DFT (r2SCAN) gives BaSrIr2 (Amm2) a bulk modulus of 57 GPa.
DFT (r2SCAN) predicts that Mg10Si3O14(OH)4 (Pnnm) has a bulk modulus of 152 GPa. When it is measured, the bulk modulus is 132 GPa (superhydrous phase B, 300 K).